Calculated properties

| Crystal | Space group | Theory | Raman shift of the strongest line [cm-1] | Area percentage of the strongest Raman peak | Scattering efficiency of the strongest Raman line [×10⁻⁹ per cm per sr] | Total Raman efficiency S_tot [×10⁻⁹ per cm per sr] | Orientationally averaged clamped-ion permittivity |
|---|---|---|---|---|---|---|---|
| BaSrMgP2 | Cmc21 | r2SCAN+rVV10 and r2SCAN | 99 | 14 | 300 | 2200 | 7.21 |